Calculations on rhombohedral BaRhCu2 (space group R3m) with r²SCAN yield an Allen-Dynes logarithmic average frequency ωln calculated with the r2SCAN functional of 10.8 meV and an electron–phonon coupling constant times mean square phonon energy in r2SCAN of 45 meV². Calculations on monoclinic Sc2Hf3N4 (space group C2/m) with r²SCAN yield an Allen-Dynes logarithmic average frequency ωln calculated with the r2SCAN functional of 27.3 meV, a λL (clean limit, r2SCAN) of 56 nm, a clean-limit coherence length (r2SCAN) of 248 nm, a spread of SC gap Δ(k) over the FS, r2SCAN of 60 % and an electron–phonon coupling constant times mean square phonon energy in r2SCAN of 818 meV². With r²SCAN, we obtain for hexagonal Sc6BeTe2 (space group P-62m) an Allen-Dynes logarithmic average frequency ωln calculated with the r2SCAN functional of 14.5 meV, a λL (clean limit, r2SCAN) of 105 nm, a clean-limit coherence length (r2SCAN) of 139 nm, a spread of SC gap Δ(k) over the FS, r2SCAN of 97 % and an electron–phonon coupling constant times mean square phonon energy in r2SCAN of 273 meV². Calculations on ZrTaC2 (space group P4/mmm) with r²SCAN yield an Allen-Dynes logarithmic average frequency ωln calculated with the r2SCAN functional of 24.8 meV, a λL (clean limit, r2SCAN) of 40 nm, a clean-limit coherence length (r2SCAN) of 113 nm, a spread of SC gap Δ(k) over the FS, r2SCAN of 72 % and an electron–phonon coupling constant times mean square phonon energy in r2SCAN of 1189 meV². With r²SCAN, we obtain for tetragonal YRu2Si2 (space group I4/mmm) an Allen-Dynes logarithmic average frequency ωln calculated with the r2SCAN functional of 21.3 meV and an electron–phonon coupling constant times mean square phonon energy in r2SCAN of 213 meV². With r²SCAN, we obtain for cubic BaCd (space group Pm-3m) an Allen-Dynes logarithmic average frequency ωln calculated with the r2SCAN functional of 6.5 meV, a λL (clean limit, r2SCAN) of 52 nm, a clean-limit coherence length (r2SCAN) of 1992 nm and an electron–phonon coupling constant times mean square phonon energy in r2SCAN of 25 meV². Calculations on tetragonal SrNb7O9 (space group P4/mmm) with r²SCAN yield an Allen-Dynes logarithmic average frequency ωln calculated with the r2SCAN functional of 25.8 meV, a λL (clean limit, r2SCAN) of 76 nm, a clean-limit coherence length (r2SCAN) of 4360 nm and an electron–phonon coupling constant times mean square phonon energy in r2SCAN of 379 meV². Calculations on cubic La2Y2Rh3 (space group I213) with r²SCAN yield an Allen-Dynes logarithmic average frequency ωln calculated with the r2SCAN functional of 6.6 meV, a λL (clean limit, r2SCAN) of 104 nm, a clean-limit coherence length (r2SCAN) of 206 nm, a spread of SC gap Δ(k) over the FS, r2SCAN of 20 % and an electron–phonon coupling constant times mean square phonon energy in r2SCAN of 52 meV². With r²SCAN, we obtain for Bi3Te4 (space group R-3m) an Allen-Dynes logarithmic average frequency ωln calculated with the r2SCAN functional of 4.5 meV, a λL (clean limit, r2SCAN) of 94 nm, a clean-limit coherence length (r2SCAN) of 53 nm, a spread of SC gap Δ(k) over the FS, r2SCAN of 34 % and an electron–phonon coupling constant times mean square phonon energy in r2SCAN of 57 meV². Calculations on tetragonal Nb3Au2 (space group I4/mmm) with r²SCAN yield an Allen-Dynes logarithmic average frequency ωln calculated with the r2SCAN functional of 15.5 meV, a λL (clean limit, r2SCAN) of 56 nm, a clean-limit coherence length (r2SCAN) of 377 nm, a spread of SC gap Δ(k) over the FS, r2SCAN of 75 % and an electron–phonon coupling constant times mean square phonon energy in r2SCAN of 173 meV². With r²SCAN, we obtain for tetragonal Pd2AgGa (space group P4/mmm) an Allen-Dynes logarithmic average frequency ωln calculated with the r2SCAN functional of 13.1 meV and an electron–phonon coupling constant times mean square phonon energy in r2SCAN of 50 meV². Calculations on tetragonal Sc2Mg2Ag (space group I4/mmm) with r²SCAN yield an Allen-Dynes logarithmic average frequency ωln calculated with the r2SCAN functional of 9.2 meV, a λL (clean limit, r2SCAN) of 57 nm, a clean-limit coherence length (r2SCAN) of 3912 nm and an electron–phonon coupling constant times mean square phonon energy in r2SCAN of 90 meV². Calculations on rock-salt GaTe (space group Fm-3m) with r²SCAN yield an Allen-Dynes logarithmic average frequency ωln calculated with the r2SCAN functional of 9.8 meV, a λL (clean limit, r2SCAN) of 34 nm, a clean-limit coherence length (r2SCAN) of 283 nm, a spread of SC gap Δ(k) over the FS, r2SCAN of 24 % and an electron–phonon coupling constant times mean square phonon energy in r2SCAN of 94 meV². With r²SCAN, we obtain for hexagonal HfZr7 (space group P-6m2) an Allen-Dynes logarithmic average frequency ωln calculated with the r2SCAN functional of 12.4 meV, a λL (clean limit, r2SCAN) of 62 nm, a clean-limit coherence length (r2SCAN) of 439 nm and an electron–phonon coupling constant times mean square phonon energy in r2SCAN of 104 meV². With r²SCAN, we obtain for orthorhombic HfZrO (space group Pmn21) an Allen-Dynes logarithmic average frequency ωln calculated with the r2SCAN functional of 21.6 meV, an electron–phonon coupling constant times mean square phonon energy in r2SCAN of 197 meV² and a clean-limit depairing current density of 0.00 MA/cm². With r²SCAN, we obtain for orthorhombic ScTi2N2 (space group Immm) an Allen-Dynes logarithmic average frequency ωln calculated with the r2SCAN functional of 38.4 meV, a λL (clean limit, r2SCAN) of 61 nm, a clean-limit coherence length (r2SCAN) of 86 nm, a spread of SC gap Δ(k) over the FS, r2SCAN of 109 % and an electron–phonon coupling constant times mean square phonon energy in r2SCAN of 1069 meV².